## Zr2TaC3 [Immm]
r²SCAN results
mean density of states in a window of roughly ±0.2 eV centred on EF: 0.226 states/eV per atom
direction-averaged Drude plasma frequency: 5.538 eV
direction-averaged ρλ: 12.81 10⁻¹⁶ Ω m²

## rock-salt InP [Fm-3m]
r²SCAN-L results
mean density of states in a window of roughly ±0.2 eV centred on EF: 0.540 states/eV per atom
average Fermi velocity: 6.599 10⁵ m/s

## Zn₂IrSr [R3m, rhombohedral], (0001) plane strained biaxially by -4.5%, remaining dimensions unchanged
HSE06 results
mean density of states in a window of roughly ±0.2 eV centred on EF: 0.274 states/eV per atom
average Fermi velocity: 5.698 10⁵ m/s
E_strain: 68.64 meV per atom
average in-plane stress (tensile positive): -11.59 GPa

## LaZn3Si [I4mm]
PBEsol results
mean density of states in a window of roughly ±0.2 eV centred on EF: 0.279 states/eV per atom
shear modulus (VRH average): 57.26 GPa
Young's modulus (Voigt–Reuss–Hill average): 141.4 GPa
C11: 154.2 GPa
C12: 48.89 GPa
C13: 64.98 GPa

## InIr₂Sc [P4/mmm, tetragonal]
LDA results
mean density of states in a window of roughly ±0.2 eV centred on EF: 0.185 states/eV per atom
average Fermi velocity: 5.740 10⁵ m/s

## Mo2Al3 [Fdd2], on the lattice of Nb2Al3
LDA results
mean density of states in a window of roughly ±0.2 eV centred on EF: 0.780 states/eV per atom

## Mo₂Ge [I4/mmm, tetragonal]
LDA results
mean density of states in a window of roughly ±0.2 eV centred on EF: 0.653 states/eV per atom
average Fermi velocity: 4.580 10⁵ m/s

## A15 Mo3Si [Pm-3n]
r²SCAN results
mean density of states in a window of roughly ±0.2 eV centred on EF: 0.470 states/eV per atom

## GaPd₂Mg [Fm3̄m, cubic]
LDA results
mean density of states in a window of roughly ±0.2 eV centred on EF: 0.388 states/eV per atom
average Fermi velocity: 8.665 10⁵ m/s
shear modulus (VRH average): 30.71 GPa
Young's modulus (Voigt–Reuss–Hill average): 86.35 GPa
C11: 160.0 GPa
C12: 149.1 GPa

## AuZr [P4/mmm, tetragonal]
N12 results
mean density of states in a window of roughly ±0.2 eV centred on EF: 1.118 states/eV per atom
average Fermi velocity: 5.034 10⁵ m/s
direction-averaged Drude plasma frequency: 6.892 eV
ħω_p,ab: 7.217 eV
Drude plasma frequency for light polarized along c: 6.189 eV
direction-averaged ρλ: 6.100 10⁻¹⁶ Ω m²

## Al₄PtLaGe₂ [R3̄m, rhombohedral], lattice fixed to that of LaNiAl₄Ge₂
LDA results
mean density of states in a window of roughly ±0.2 eV centred on EF: 0.243 states/eV per atom

## ScMgSi₂ [P4/mmm, tetragonal]
PBEsol results
mean density of states in a window of roughly ±0.2 eV centred on EF: 0.497 states/eV per atom
average Fermi velocity: 6.061 10⁵ m/s
shear modulus (VRH average): 40.09 GPa
Young's modulus (Voigt–Reuss–Hill average): 103.7 GPa
C11: 107.9 GPa
C12: 63.78 GPa

## NiLaGe₂Si [I4mm, tetragonal]
MS0 results
mean density of states in a window of roughly ±0.2 eV centred on EF: 0.235 states/eV per atom

## Cd3Au2Zn [P4/mmm]
LAK results
mean density of states in a window of roughly ±0.2 eV centred on EF: 0.269 states/eV per atom

## Ru₂Si [P6̄2m, hexagonal], lattice fixed to that of Pd₂Si
HSE06 results
mean density of states in a window of roughly ±0.2 eV centred on EF: 0.467 states/eV per atom
near-EF spin polarization: -21.25 %
largest local magnetic moment (spin contribution): 0.972 μ_B

## Cu₂IrTi [P4/nmm, tetragonal]
LDA results
mean density of states in a window of roughly ±0.2 eV centred on EF: 0.622 states/eV per atom

## aluminium monoselenide [P6₃/mmc, hexagonal]
rev-vdW-DF2 results
mean density of states in a window of roughly ±0.2 eV centred on EF: 0.334 states/eV per atom
average Fermi velocity: 7.095 10⁵ m/s
relative total energy (R3m phase taken as zero): 289.8 meV per atom

## Ga5P4Bi [R3m]
r²SCAN+SOC results
mean density of states in a window of roughly ±0.2 eV centred on EF: 0.107 states/eV per atom

## Pb₃C₂Ge [Imm2, orthorhombic]
PBEsol results
mean density of states in a window of roughly ±0.2 eV centred on EF: 0.167 states/eV per atom
shear modulus (VRH average): 30.99 GPa
Young's modulus (Voigt–Reuss–Hill average): 80.71 GPa
Poisson's ratio (Hill): 0.302
isotropic aggregate VP: 3.499 km s⁻¹
transverse elastic wave velocity in the polycrystal: 1.863 km s⁻¹

## V₅Ti [P3̄m1, trigonal]
HSE06 results
mean density of states in a window of roughly ±0.2 eV centred on EF: 1.175 states/eV per atom

## Ti3WPd2 [Cmmm], at 3 GPa
HSE06 results
mean density of states in a window of roughly ±0.2 eV centred on EF: 0.709 states/eV per atom

## VCu2 [Immm]
vdW-DF-cx results
mean density of states in a window of roughly ±0.2 eV centred on EF: 0.675 states/eV per atom
average Fermi velocity: 2.610 10⁵ m/s

## AlGa₃As₃N [R3m, rhombohedral]
TASK results
mean density of states in a window of roughly ±0.2 eV centred on EF: 0.043 states/eV per atom

## VTa₂MoC₃ [R3m, rhombohedral]
r²SCAN results
mean density of states in a window of roughly ±0.2 eV centred on EF: 0.438 states/eV per atom